First-principles data

## Al2Pt3Zr [P6_3/mmc, No. 194]
r2SCAN results
Drude plasma frequency: 4.12 eV
rms band velocity at the Fermi level: 5.56 ×10⁵ m/s
ρ·λ: 17.1 ×10⁻¹⁶ Ω m²
minimum plasma frequency: 3.41 eV
Drude plasma energy (maximum over directions): 4.43 eV
resistivity–mean free path product along the best axis: 15.5 ×10⁻¹⁶ Ω m²